- PbZnCaAs$_{2}$ [R$\bar{3}$m, no. 166]: rev-vdW-DF2 exfoliation energy (E$_{exf}$) 22.6 meV/Å²
- AuPO4 [P4/n]: r²SCAN+D4 exfoliation energy (E$_{exf}$) 14.1 meV/Å², exfoliation energy without dispersion correction 2.3 meV/Å²
- WTa$_{2}$SeS$_{5}$ [Cm, no. 8]: r²SCAN+D4 exfoliation energy (E$_{exf}$) 19.5 meV/Å², exfoliation energy without dispersion correction 5.3 meV/Å²
- NiGa2Se4 [P-3m1]: r²SCAN+rVV10 exfoliation energy (E$_{exf}$) 16.5 meV/Å²
- BN (boron nitride) [P$\bar{6}$2c, no. 190]: r²SCAN+D4 exfoliation energy (E$_{exf}$) 18.3 meV/Å²
- Nb$_{2}$Ta$_{3}$O$_{11}$ClF [Pmmn, no. 59]: r²SCAN+D4 exfoliation energy (E$_{exf}$) 14.3 meV/Å²
- beta-gallium monosulfide [P6$_{3}$/mmc, no. 194]: r²SCAN+rVV10 exfoliation energy (E$_{exf}$) 15.4 meV/Å², exfoliation energy without dispersion correction 2.5 meV/Å²
- Pr7O8Te2 [I4mm]: r²SCAN+D4 exfoliation energy (E$_{exf}$) 43.7 meV/Å², exfoliation energy without dispersion correction 38.2 meV/Å²
- Pd$_{2}$MgTe$_{6}$ [R$\bar{3}$, no. 148]: r²SCAN+rVV10 exfoliation energy (E$_{exf}$) 32.7 meV/Å², exfoliation energy without dispersion correction 17.1 meV/Å²
- AlSi$_{6}$C$_{7}$H [P$\bar{3}$m1, no. 164], orbitals: Al C H Si: r²SCAN+rVV10 exfoliation energy (E$_{exf}$) 20.3 meV/Å², Al s contribution to the monolayer valence band maximum 0.00 %, monolayer VBM Al(p) fraction 1 %, C s contribution to the monolayer valence band maximum 0.00 %, monolayer VBM C(p) fraction 95 %, H s contribution to the monolayer valence band maximum 0.00 %
- AlSi$_{12}$C$_{12}$NH [P$\bar{3}$m1, no. 164]: r²SCAN+rVV10 exfoliation energy (E$_{exf}$) 20.5 meV/Å², monolayer ionization potential 2.45 eV, calculated smallest direct bandgap minus fundamental bandgap of an isolated layer 0.74 eV, calculated E$_{g}$(monolayer) − E$_{g}$(bulk) 0.00 eV
- Ti14V8SiCH3Se42 [R3, no. 146]: r²SCAN+rVV10 exfoliation energy (E$_{exf}$) 8.0 meV/Å²
- V$_{7}$S$_{13}$ [P$\bar{1}$, no. 2]: r²SCAN+rVV10 exfoliation energy (E$_{exf}$) 23.0 meV/Å²
- SiPCl [R3m, no. 160]: r²SCAN+rVV10 exfoliation energy (E$_{exf}$) 13.0 meV/Å²
- HfPbN$_{2}$ [P$\bar{3}$m1, no. 164]: vdW-DF3-opt2 exfoliation energy (E$_{exf}$) 20.0 meV/Å², monolayer ionization potential 4.25 eV, total magnetic moment per area of an isolated single layer 0 μB per nm², calculated smallest direct bandgap minus fundamental bandgap of an isolated layer 0.25 eV, calculated E$_{g}$(monolayer) − E$_{g}$(bulk) 0.72 eV
- H4 Mn1 O6 P2 [C2/c, monoclinic]: r²SCAN+U+rVV10 exfoliation energy (E$_{exf}$) 12.5 meV/Å²
- NbTiTe$_{4}$ [C2/m, no. 12]: r²SCAN+D4 exfoliation energy (E$_{exf}$) 18.0 meV/Å², exfoliation energy without dispersion correction 5.9 meV/Å²
- CaBiGeOHSe$_{3}$ [C2/m, no. 12]: r²SCAN+rVV10 exfoliation energy (E$_{exf}$) 24.7 meV/Å²
- monoclinic NbTe2 [C2/m]: r²SCAN+rVV10 exfoliation energy (E$_{exf}$) 28.8 meV/Å², exfoliation energy without dispersion correction 10.0 meV/Å²
- MnBr$_{2}$ (manganese dibromide) [P$\bar{3}$m1, no. 164]: r²SCAN+rVV10 exfoliation energy (E$_{exf}$) 12.7 meV/Å²
- TiS (titanium(II) sulfide) [R3m, no. 160]: r²SCAN+rVV10 exfoliation energy (E$_{exf}$) 29.1 meV/Å², exfoliation energy without dispersion correction 7.7 meV/Å²
- Cr$_{8}$GaTe$_{16}$ [R$\bar{3}$m, no. 166]: r²SCAN+rVV10 exfoliation energy (E$_{exf}$) 27.9 meV/Å², exfoliation energy without dispersion correction 10.8 meV/Å²
- Co2(SeO3)(TeO3) [R3]: r²SCAN+U+rVV10 exfoliation energy (E$_{exf}$) 19.4 meV/Å²
- CuS4O13 [P-1]: r²SCAN+U+rVV10 exfoliation energy (E$_{exf}$) 12.6 meV/Å²
- Sn2O3 [R-3]: r²SCAN+rVV10 exfoliation energy (E$_{exf}$) 15.3 meV/Å²
- Bi$_{2}$PbO$_{4}$ [Cmcm, no. 63]: optB86b-vdW exfoliation energy (E$_{exf}$) 23.4 meV/Å²
- 2H-tungsten(IV) selenide: r²SCAN+rVV10 exfoliation energy (E$_{exf}$) 23.2 meV/Å²
- Bi$_{2}$Ge$_{2}$S$_{5}$ [P$\bar{3}$m1, no. 164]: r²SCAN+rVV10 exfoliation energy (E$_{exf}$) 17.9 meV/Å²
- Fe9Si12B3O40NH8 [Cm]: r²SCAN+U+rVV10 exfoliation energy (E$_{exf}$) 7.1 meV/Å²
- Al$_{2}$Co$_{2}$Te$_{5}$ [P6$_{3}$/mmc, no. 194]: r²SCAN+rVV10 exfoliation energy (E$_{exf}$) 15.9 meV/Å²
- Sr$_{12}$Na$_{4}$K$_{2}$O$_{15}$ [P$\bar{3}$m1, no. 164]: r²SCAN+rVV10 exfoliation energy (E$_{exf}$) 9.0 meV/Å²
- Cs2La2Te3 [R-3m]: vdW-DF-cx exfoliation energy (E$_{exf}$) 16.1 meV/Å²